Compound; Symmetry; Case; Theory; Result
PdRb2F3Cl; Amm2; +4.5% shear, axes [001] and [010]; HSE; "average distance from each atom to its closest neighbor 2.281 Å; shortest Rb nearest-neighbour distance 2.866 Å; longest Rb–X distance (X = first-shell neighbor) 3.022 Å"
CoTiSi; P-62m; uniaxial strain ∥ [11-20]: +2.4%, transverse dimensions constant; r²SCAN; "average distance from each atom to its closest neighbor 2.410 Å; shortest Si nearest-neighbour distance 2.318 Å; longest Si–X distance (X = first-shell neighbor) 2.627 Å"